Calculated properties

[r²SCAN+rVV10] initially clean Rh(111) after adsorption of 24.1 H atoms per nm², surface area of 0.75 nm² per cell (remark: a rebuilt layer, which a real surface needn't reach; from a provisional projection; r2SCAN+rVV10's magnetism here may be an artefact): initial-state average ICOHP of the back bonds to Rh left unbroken, for surface Rh that gains 3 added H neighbours = -1.26 eV, ⟨ICOHP⟩ of intact Rh–Rh backbonds, after modification, surface Rh with 3 added H = -1.07 eV